According to ωB97M-V/SMD//B3LYP-D4 with no outer waters, [Al(C<sub>7</sub>H<sub>4</sub>O<sub>3</sub>)(H<sub>2</sub>O)<sub>4</sub>]⁺(aq) (octahedral, singlet, ligand bound by 1 carboxyl O and 1 phenolic O; ligand, in any protonation state: salicylate) has a HOMO energy of -8.389 eV, a lowest unoccupied molecular orbital (LUMO) energy (state may be diffuse) of 0.400 eV, a solvation free energy (continuum model) of -472.0 kJ/mol and a dipole moment μ about the centre of mass of 25.60 D. At the rev-vdW-DF2 level, Ta(CH3OH)(CH3O)N adsorbed on N-terminated ε-TaN(10-11) (remark: this method missed its lab check) shows a reaction energy of formation from solid tantalum and the gases CH<sub>4</sub>, H<sub>2</sub>O, NH<sub>3</sub> and H<sub>2</sub> of -1.89 eV. At the optB88-vdW//rev-vdW-DF2 level, the reaction Rh(CH2CHCH2)(CO)2* + O* → Rh(CH2CHCH)(CO)2* + OH* on Rh(211) (remark: the same calculation in rev-vdW-DF2 missed its lab check) shows an E<sub>TS</sub> − E<sub>IS</sub>, with the reactants adsorbed separately as the initial state of 1.52 eV. At the r2SCAN+rVV10 level, the reaction Si-H + H2O → Si-OH + H2 of one molecule with one Si-H bond in hydrogenated amorphous silicon carbide (SiC:H) with 42% H (modelled as Si40C44H60) (at one 1.48 Å bond picked as typical, with the attacked Si bonded to H at 1.48, C at 1.87, C at 1.89 and C at 1.90 Å, and the leaving H to 1 Si) (remark: the glass is a bond-switching model) shows a zero-point vibrational energy correction for the pre-reactive complex with respect to the separated molecule and glass of 0.06 eV and a ZPE of products minus ZPE of reactants (free gas and empty glass as reactants, by-product removed to the gas phase) of -0.16 eV. According to r2SCAN+rVV10, charge-compensated La/Ti co-doped polar orthorhombic Hf<sub>0.5</sub>Zr<sub>0.5</sub>O<sub>2</sub> (Pca2_1) with La on 12.5% and Ti on 6.25% of cation sites and vacancies on 3.12% of O sites (zero external stress, single Hf<sub>13</sub>Zr<sub>13</sub>La<sub>4</sub>Ti<sub>2</sub>O<sub>62</sub> SQS cell, concerted ferroelectric switching by O migration across the cation layers via Pbcm) (remark: not checked against measurements; includes an atom's hop to another site) has a ferroelectric switching energy barrier of 180.5 meV per formula unit, an energy difference between the reversed and initial states at fixed dopant positions of 17.3 meV per formula unit and a half of the polarisation reversal 2P_s along the c-axis of 74.7 μC/cm2. At the LAK on r2SCAN geometries level, a Zn atom (bonded to 5 O; to 4 O without the defect; 3.60 Å from the defect) at an O vacancy holding two H (charge 0; as two H on metals; the missing O was bonded to 3 In; nearest metals In at 2.0 Å, In at 2.4 Å, In at 2.5 Å, In at 2.6 Å and In at 3.1 Å) in a-In–Ga–Zn–O with cation ratio In:Ga:Zn = 5:1:6 (remark: such values missed their lab check; a learned potential made the glass; includes a lasting rearrangement of the glass) shows a ⁶⁷Zn quadrupolar coupling constant C_Q of 14.7 MHz. According to HSE, polar orthorhombic (Pca21) HfO2 with Er on 18.8% of the cation sites and compensating vacancies on 4.69% of the O sites (stress-free, one quasi-random Hf26Er6O61 cell, single domain, axis 1 the long one and 3 along the polarization as counted from fluorite) (remark: not checked against measurements; the polar phase is strongly distorted) has a piezoelectric modulus d<sub>31</sub> of 1.3 pm/V, a piezoelectric modulus d<sub>32</sub> of -0.5 pm/V, a piezoelectric modulus d<sub>15</sub> of 4.4 pm/V and a piezoelectric modulus d<sub>24</sub> of 8.5 pm/V. At the HSE level, palladium in an interstitial position in polar orthorhombic HfO<sub>2</sub> (Pca2<sub>1</sub>) (lowest-energy structure on the migration pathway) (remark: not checked against measurements) shows a lowest eigenvalue of the elastic dipole tensor in charge state 0 (positive for lattice expansion) of 12.6 eV, a second-largest principal component of the elastic dipole tensor for charge state 0 (positive if the defect expands the lattice) of 21.3 eV and a largest principal value of the elastic dipole tensor in charge state 0 (positive for lattice expansion) of 30.4 eV. According to ωB97M-V//ωB97X-D3(BJ), the reaction TaCl<sub>5</sub>(g) + Si<sub>2</sub>Cl<sub>6</sub>(g) → Ta(SiCl<sub>3</sub>)Cl<sub>4</sub>(g) + SiCl<sub>4</sub>(g) (remark: not checked against measurements) has an enthalpy of reaction at 298 K of 22.5 kJ/mol, a ΔG of reaction at 100 °C and 1 bar of 23.2 kJ/mol, a ΔG of reaction at 200 °C and 1 bar of 22.8 kJ/mol, a ΔG of reaction at 300 °C and 1 bar of 22.2 kJ/mol and a ΔG of reaction at 400 °C and 1 bar of 21.5 kJ/mol. According to ωB97M-V//ωB97X-D3(BJ), the post-reactive complex in the gas-phase reaction of IrF<sub>6</sub> with HCOOH to give Ir(HCOO)F<sub>5</sub> and HF (S = 3/2) (remark: not checked against measurements; strong spin-orbit coupling is left out) has an enthalpy minus the summed enthalpies of the isolated reactants, all at 298 K of -2.0 kJ/mol. According to ωB97M-V//r2SCAN+rVV10, the reaction aniline → NHPh* + H* (by N-H scission, opening one of the surface's Si-N bonds) on amorphous Si3N4 with 4.3 F and 4.3 NH per nm² (1.16 nm² cell) (remark: r2SCAN+rVV10 missed its lab check on barriers; its edge-sharing tetrahedra may be unusually reactive; one patch of a glass that a learned potential made; the slab has a lower form) has an activation barrier from the adsorbed state of 1.17 eV and a saddle-point energy relative to the isolated reactants of 0.19 eV. According to rev-vdW-DF2//r2SCAN+rVV10, the reaction HfCl4 → HfCl3* + Cl* at a full inhibitor layer of trimethoxy(propyl)silane (bound by Si(nPr)(OMe)3 → SiC6H15O3* + ½ H2; 1.9 per nm²), less one molecule per cell, on Ru(0001) (clean surface) (1.57 nm² of surface per supercell) (remark: not checked against measurements) has a saddle-point energy relative to the isolated reactants of -2.46 eV, an activation barrier from the adsorbed state of 0.30 eV, a change in transition-state energy due to the inhibitor (inhibited − uninhibited, most favorable site on each) of -0.14 eV and an adsorbed-product state energy with respect to the isolated reactants of -2.52 eV. At the harmonic transition-state theory on rev-vdW-DF2 level, the reaction Ti(CH3CH(CH2)CH3)(N(CH3)2)2Cl* → Ti(CH3C(CH2)CH3)(N(CH3)2)2Cl* + H* on Al-terminated γ-TiAl(110) (remark: this method missed its lab check on barriers; further bonds break past the saddle) shows a log10 of the forward rate constant in s⁻¹ at 200 °C of 1.7, a log10 of the forward rate constant in s⁻¹ at 300 °C of 3.8, a log10 of the forward rate constant in s⁻¹ at 400 °C of 5.2 and a log10 of the backward rate constant in site⁻¹ s⁻¹ at 300 °C and unit coverages of 3.5. At the LAK on r2SCAN geometries level, an O atom (bonded to 3 In and 1 Zn; 2.59 Å from the defect) at an O vacancy holding one H (charge +1; as H on metal; the missing O was bonded to 3 In; nearest metals In at 2.0 Å, In at 2.3 Å, In at 2.5 Å, Zn at 3.6 Å and In at 3.7 Å) in a-In–Ga–Zn–O with cation ratio In:Ga:Zn = 3:1:2 (remark: such values missed their lab check; a learned potential made the glass) shows a ¹⁷O quadrupole coupling constant (C_Q) of -2.26 MHz. At the CCSD(T)//ωB97X-D3(BJ) level, the gas-phase dissociative electron attachment e⁻ + AlCl2(OH2) → AlCl(OH2)⁻ (as loosely held pieces) + Cl (remark: not checked against measurements) shows a 0 K thermochemical threshold energy of 3.25 eV. At the CCSD(T)//ωB97X-D3(BJ) level, the gas-phase dissociative electron attachment e⁻ + Te(SiMe3)Cl → Te(SiMe3) + Cl⁻ (remark: not checked against measurements) shows a 0 K thermochemical threshold energy of -0.96 eV. At the scalar-relativistic r2SCAN level, an isolated pair of neutral Sn and Ba atoms (lowest electronic state found, the interaction energy over the bare nuclei's repulsion) (remark: not checked against measurements) shows a screening function φ(1.4 Å) of 0.00236, a screening function φ(1.5 Å) of 0.00176, a screening function φ(1.6 Å) of 0.00131, a screening function φ(1.8 Å) of 0.000687, a screening function φ(2 Å) of 0.000327 and a screening function φ(2.2 Å) of 0.000125. At the ωB97X-D3(BJ) level, the gas-phase oxidative addition of HCl to Ir(acac) to give IrH(acac)Cl (acac: acetylacetonate) shows a Hirshfeld charge at the Ir center of the product of 0.21 e. At the transition-state theory on rev-vdW-DF2//r2SCAN+rVV10 level, the reaction phenol → C6H5O* + H* (by C-H scission) on Cu(111) (clean surface) (surface cell area 0.88 nm², p = 10 Pa) (remark: this method missed its lab check on sticking probabilities; assumes that the H is carried off; with estimated vibrations) shows a common logarithm of the net per-site reaction rate in s⁻¹ at 150 °C, competition from other reactions ignored of -8.5, a common logarithm of the net per-site reaction rate in s⁻¹ at 250 °C, competition from other reactions ignored of -7.0, a common logarithm of the net per-site reaction rate in s⁻¹ at 350 °C, competition from other reactions ignored of -5.8 and a common logarithm of the net per-site reaction rate in s⁻¹ at 450 °C, competition from other reactions ignored of -5.0. At the ωB97M-V/SMD//B3LYP-D4 level, the aqueous cleavage of the Si-Si bond of SiH2(OH)-SiH2CH3 (a cluster model of carbon-doped silicon) by water (3 further explicit waters, in pure water, direct path with no adduct) (remark: this method missed its lab check) shows an electronic energy of the entrance-channel complex relative to the separated-reactant asymptote of -30.3 kJ/mol, an electronic energy of the transition state relative to the separated reactants (Si-O forms, Si-Si breaks and 4 H transfers) of 88.7 kJ/mol and an electronic energy of the post-reaction complex with respect to the separated reactants of -133.2 kJ/mol. At the scalar-relativistic r2SCAN level, the Rb–Te pair (neutral atoms, isolated) (pair energy minus the sum of the isolated-atom energies, lowest state found) (remark: not checked against measurements) shows a pair interaction energy at an interatomic distance of 1.3 Å of 80.11 eV, a pair interaction energy at an interatomic distance of 1.4 Å of 55.66 eV, a pair interaction energy at an interatomic distance of 1.5 Å of 38.71 eV, a pair interaction energy at an interatomic distance of 1.6 Å of 27.02 eV, a pair interaction energy at an interatomic distance of 1.8 Å of 13.22 eV and a pair interaction energy at an interatomic distance of 2 Å of 5.982 eV. According to HSE, a boron-on-gallium substitution in wurtzite GaN (P6<sub>3</sub>mc) (energetically preferred configuration in each charge state) (remark: not checked against measurements) has a lowest eigenvalue of the elastic dipole tensor in charge state 0 (positive for lattice expansion) of -16.9 eV, a second-largest principal component of the elastic dipole tensor for charge state 0 (positive if the defect expands the lattice) of -16.9 eV and a largest principal value of the elastic dipole tensor in charge state 0 (positive for lattice expansion) of -16.4 eV. At the HSE level, tantalum in an interstitial position in diamond cubic Si (Fd-3m) (energetically preferred configuration in each charge state) shows a hydrostatic strain-induced shift in formation energy for charge state q = +2 at ΔV/V = -1.5%, with E<sub>F</sub> at the valence band maximum of 108 meV, a hydrostatic strain-induced shift in formation energy for charge state q = +2 at ΔV/V = +1.5%, with E<sub>F</sub> at the valence band maximum of -102 meV, a formation energy relative to the unstrained crystal at -2% biaxial strain in the (001) plane, most stable orientation, defect charge +2, Fermi energy at the valence band edge of 372 meV, a formation energy relative to the unstrained crystal at +2% biaxial strain in the (001) plane, most stable orientation, defect charge +2, Fermi energy at the valence band edge of 167 meV, a change in defect formation energy at -1% strain under uniaxial stress along [110] for charge state +2, most favorable orientation, Fermi level at the VBM of 188 meV and a change in defect formation energy at +1% strain under uniaxial stress along [110] for charge state +2, most favorable orientation, Fermi level at the VBM of 37 meV. According to r2SCAN+rVV10, magnesium and titanium co-doped AlN, hexagonal BN-like polymorph with planarity enforced, 4.17% and 4.17% of cation sites respectively (no applied stress, one SQS realization with cell contents Al<sub>44</sub>Mg<sub>2</sub>Ti<sub>2</sub>N<sub>48</sub>) has an effective coordination number (ECN) of Al of 4.7, an average bond length l<sub>av</sub> of Al of 1.948 Å, an effective coordination number (ECN) of Mg of 4.9, an average bond length l<sub>av</sub> of Mg of 2.064 Å, an effective coordination number (ECN) of Ti of 4.8 and an average bond length l<sub>av</sub> of Ti of 1.979 Å. At the r2SCAN-D4//ωB97X-D3(BJ) level, the gas-phase abstraction WH2Cp2 + Cl → WHCp2 + HCl (remark: the same calculation in ωB97M-V missed its lab check on transition metals' reaction enthalpies; strong spin-orbit coupling is left out) shows an enthalpy of reaction at 298 K of -127.1 kJ/mol. According to r2SCAN+rVV10, wurtzite GaN with Sc on 12.5% of the cation sites (stress-free, one quasi-random Ga42Sc6N48 cell, uniform polarization reversal through the layered hexagonal structure) has an average volume per cation in the transition-state structure of 22.61 Å3, a lattice parameter ratio c/a of the transition-state structure of 1.378 and a computed band gap E<sub>g</sub> (at the transition state) of 1.96 eV. According to optB88-vdW//r2SCAN+rVV10, the reaction C5H14NSi* + H2 → SiMe3(NMe2) + H* at a full inhibitor layer of (dimethylamino)trimethylsilane (bound by SiMe3(NMe2) → SiC5H14N* + ½ H2; 1.8 per nm²) on Pt(111) (clean surface) (1.67 nm² of surface per supercell) (remark: r2SCAN+rVV10 missed its lab check on layers' densities and losses) has an activation barrier from the adsorbed state of 0.44 eV, a saddle-point energy relative to the isolated reactants of 0.37 eV, a highest energy barrier from a minimum lying on the path itself of 0.77 eV, an adsorbed-product state energy with respect to the isolated reactants of -0.51 eV, a ΔE, separated reactants → separated products of 0.66 eV and a byproduct desorption energy, E<sub>des</sub> of 1.17 eV. At the PBEsol (partly with r2SCAN force constants) + T-matrix and Boltzmann transport level, zinc in an interstitial position in diamond-cubic Ge (neutral defects at 1e20 cm⁻³) (remark: the same calculation in r2SCAN missed its lab check; from a small supercell, whose images affect the defect strongly; the host's gap nearly or wholly closes in this functional; sensitive to a small gap between the defect's levels) shows an average phonon-defect scattering rate at 0.5 THz due to force-constant changes only of 0.054 ns⁻¹, an average phonon-defect scattering rate at 1 THz due to force-constant changes only of 0.92 ns⁻¹, an average phonon-defect scattering rate at 1.5 THz due to force-constant changes only of 24 ns⁻¹, an average phonon-defect scattering rate at 2 THz due to force-constant changes only of 42 ns⁻¹, an average phonon-defect scattering rate at 3 THz due to force-constant changes only of 35 ns⁻¹ and an average phonon-defect scattering rate at 4 THz due to force-constant changes only of 51 ns⁻¹. At the RPBE level, SiO2 (P3121) (α-quartz structure, in shear on (10-11) along [-12-10], other stresses relaxed) (remark: not checked against measurements; the functionals may not fail in the same way; the indices depend on the axes' setting, which may be turned 180° about c from the usual one; the crystal gives way abruptly) shows an engineering shear strain at peak shear stress of 6.1 %. According to HSE06 ΔSCF on r2SCAN+rVV10 geometries, a surface N atom (bonded to 2 H, and to C of the adsorbate; accepting an H bond from O; 0.3 Å below the adsorbate-free surface's top heavy atom) beside reacted MeCHO (turned into C2H6NO (with NH2 from the slab, on Si)) on amorphous Si2N2O with 1.7 NH2, 3.4 OH and 3.4 NH per nm² (surface coverage 0.85 nm⁻²) (remark: its lab check passed, but had no case like this; one small patch, and a learned potential made the glass; the surface is metastable, as it has a lower form; other products may be lower) has a binding energy E<sub>b</sub> of the nitrogen 1s level with respect to the vacuum level of the surface without adsorbates (calibrated to one measured line) of 404.18 eV and a N 1s binding energy shift relative to the substrate peak of 1.92 eV. At the r²SCAN level, an In atom (bonded to 4 O; 3.08 Å from the defect) at an O vacancy holding two H (charge 0; as two H on metals; the missing O was bonded to 4 In; nearest metals In at 2.1 Å, In at 2.2 Å, In at 2.7 Å, In at 3.0 Å and In at 3.5 Å) in amorphous indium zinc oxide with an atomic In:Zn ratio of 2:1 (remark: not checked against measurements; a learned potential made the glass; the structure isn't a minimum in HSE06; with the core hole its sign may differ) shows an initial-state indium 1s core-electron binding energy minus its mean value in the film without defects of 0.30 eV and a defect-induced initial-state shift in the In 1s binding energy of the same atom of -0.09 eV. According to r2SCAN + T-matrix and Boltzmann transport, a phosphorus-on-gallium substitution in ZnInGaO<sub>4</sub> (R3m) (ordered approximant, net defect charge +2 e, 1×10²⁶ defects/m³, e-ph scattering omitted) (remark: this method missed its lab check on dopants that give free carriers; the defect's scattering is probably a little low; the real, disordered material conducts heat much less well) has a phonon thermal conductivity normal to the c-axis at 300 K of 22.8 W/(m K) and a c-axis lattice thermal conductivity κ<sub>L</sub> at 300 K of 18.0 W/(m K).